{"formula": "orthorhombic Ca2Ga2S5", "sg": "Pbca", "case": "(100) surface", "xc": "r²SCAN", "remark": "may be polar", "surface energy [J/m²]": 0.74}